Computed values

| compound | space group | case | functional | remark | result | experiment |
|---|---|---|---|---|---|---|
| Sc$_{2}$CrAuC | Cmmm | parallel spin configuration | HSE06 | - | computed electronic band gap 0.00 eV | - |
| HNiS$_{2}$ | Pmn2$_{1}$ | - | MACE-MPA-0 (machine-learned potential) | doubtful: it includes the strain energy of another functional's geometry | E$_{form}$ -0.23 eV atom⁻¹ | - |
| Y$_{2}$Sc$_{3}$Ga$_{2}$N$_{7}$ | I4mm | - | r2SCAN | - | unit cell dimension a 3.253 Å; unit-cell edge length c 31.97 Å; mass density 5.400 g/cc; mean nearest-neighbour (NN) spacing 2.158 Å | - |
| CuS | P6$_{3}$mc | - | WC | - | electronic density of states near the Fermi level (within about 0.2 eV) 0.773 states/eV per atom; average v$_{F}$ 4.327 10⁵ m/s | - |
| TbMnSb$_{2}$ | P4/nmm | (001)-plane biaxial strain: +2.4% | HSE06 | - | net magnetization 1.61 μ_B/atom | - |
| Hf$_{3}$V$_{2}$C$_{3}$N$_{2}$ | I4/mmm | - | N12 | - | electronic density of states near the Fermi level (within about 0.2 eV) 0.484 states/eV per atom | - |
| Ge$_{3}$PbC$_{4}$ | Pm | - | r2SCAN | - | mass density 6.461 g/cc; mean nearest-neighbour (NN) spacing 1.864 Å; unit cell dimension a 4.740 Å; lattice constant b 2.886 Å; unit-cell edge length c 8.975 Å; lattice parameter β (conventional cell) 97.85 ° | - |
| TaMnPd2 | I4/mmm | - | PET-OMat-S (machine-learned potential) | not the ground state | polycrystalline shear modulus in the Voigt-Reuss-Hill approximation 82.26 GPa; Young's modulus E in the Hill approximation 204.9 GPa; C$_{11}$ 167.6 GPa; C$_{12}$ 91.84 GPa; C$_{13}$ 112.5 GPa; C$_{33}$ 293.9 GPa | - |
| Hf$_{3}$ZrSb$_{2}$As$_{2}$ | P-3m1 | - | PBEsol | - | computed electronic band gap 0.00 eV | - |
| Ga$_{3}$Al$_{4}$P$_{6}$Sb | R3m | lattice fixed to that of Ga$_{3}$Al$_{4}$P$_{6}$As | HSE06 | - | computed direct gap E$_{g}$,dir 0.916 eV | - |
| La$_{3}$Al$_{15}$Zr$_{5}$O$_{37}$ | Cc | - | r2SCAN | doubtful: the cell isn't fully relaxed | E$_{form}$ -3.33 eV atom⁻¹ | - |
| SnPbGe$_{4}$Si$_{10}$ | Amm2 | under biaxial strain of +1.5% in the (010) plane, other dimensions fixed | PBEsol | - | ΔE vs. the undeformed cell 5.630 meV/atom; mean in-plane stress σ$_{∥}$ (positive = tensile) 2.680 GPa | - |
| CrV$_{3}$P$_{4}$ | Pm | - | HISS | - | electronic density of states near the Fermi level (within about 0.2 eV) 0.354 states/eV per atom | - |
| ZrWCoSi2 | I-4m2 | - | rMS-RPBEl | - | electronic density of states near the Fermi level (within about 0.2 eV) 0.659 states/eV per atom; spin polarisation near the Fermi level -15.89 %; largest on-site spin moment 1.301 μ_B | - |
| Al$_{2}$InAs$_{3}$ | Cmc2$_{1}$ | uniaxial strain ∥ [001]: -1.5% | PBEsol | - | computed electronic band gap 1.19 eV | - |
| Lu$_{2}$CN$_{2}$O$_{2}$ | P-3m1 | - | PBEsol | - | mean atomic volume 13.0 A^3/atom | - |
| Fe3Al | Fm-3m | - | vdW-DF-cx | - | net magnetization 1.45 μ_B/atom | saturation moment per atom 1.3 μB |
| Ti4MoRu3 | P4/mmm | - | PET-OMat-S (machine-learned potential) | - | mean atomic volume 14.9 A^3/atom | - |
| VRu$_{2}$TiN$_{4}$ | P3m1 | - | TM | doubtful: the average over energy may be far from the value at the Fermi level itself, and can even change the other way | electronic density of states near the Fermi level (within about 0.2 eV) 0.416 states/eV per atom | - |
| Cu$_{9}$In$_{4}$ | P-43m | - | MN12-SX | - | computed electronic band gap 0.00 eV | - |
| TeSe | Fm-3m | - | r2SCAN-L | - | electronic density of states near the Fermi level (within about 0.2 eV) 0.569 states/eV per atom; average v$_{F}$ 15.07 10⁵ m/s; relative total energy (P1 phase taken as zero) 163.6 meV/atom | - |
| BaHfSn$_{2}$O$_{6}$ | P4mm | - | PBEsol | - | mass density 7.734 g/cc; mean nearest-neighbour (NN) spacing 2.161 Å; unit cell dimension a 4.114 Å; unit-cell edge length c 8.235 Å; average of the 6 shortest interatomic distances from the Hf site 2.074 Å | - |
| Cu2CrGeSe4 | Pmn21 | - | GAM | - | electronic density of states near the Fermi level (within about 0.4 eV) 0.405 states/eV per atom; spin polarisation near the Fermi level 94.12 %; largest on-site spin moment 3.851 μ_B | - |
| Ti$_{6}$RhCu | I4/mmm | - | r2SCAN | - | electronic density of states near the Fermi level (within about 0.4 eV) 0.985 states/eV per atom | - |